the reaction RhCp(CO)2* → Rh(CO)2* + (Cp)* on Rh(111) precovered with 10.2 O per nm², 1.57 nm² cell; rev-vdW-DF2 (remark: this method missed its lab check on clean surfaces' barriers; the barrier may be far too high, as the path may not begin at the reactant's lowest pose; DFT didn't follow the whole path; the clean surface's value is doubtful; it binds differently on the clean surface); transition-state destabilization relative to the clean surface, both energies referenced to the gas (positive = less stable) 3.06 eV
α-cristobalite SiO2(101) with 4.9 single silanols per nm², etch step (*CH2)SiF2(CH3) + HF(g) + NH3(g) → *CH3 + NH3(g) + SiF3(CH3)(g) (HF breaking the last Si-C back bond, with NH3 as the proton's relay), 1.63 nm² cell; r2SCAN+rVV10; change in outward dipole moment per cell after the reaction step and removal of any gaseous product, relative to the surface before the step 0.18 e Å
amorphous Ga-Zn oxide (Ga:Zn = 1:5), Zn atom (bonded to 3 O; 2.57 Å from the defect) at interstitial H (charge -1; as a hydroxyl; nearest metals Zn at 2.4 Å, Zn at 2.4 Å, Zn at 2.6 Å, Zn at 2.6 Å and Zn at 3.3 Å); LAK on r2SCAN geometries (remark: such values missed their lab check; a learned potential made the glass; it may ionize in a larger cell; metals trap two of the electrons, and in HSE06 such forms are almost never as stable as charge +1; includes a lasting rearrangement of the glass); nuclear quadrupole coupling constant C_Q of ⁶⁷Zn 56.1 MHz
ZrO2, tetragonal, S.G. P42/nmc, N on 3.12% of anion sites, compensating O vacancies on 1.56% of O sites, stress-free, Zr32O61N2 cell; LDA (remark: not checked against measurements); average ion-clamped dielectric constant ε∞ 5.72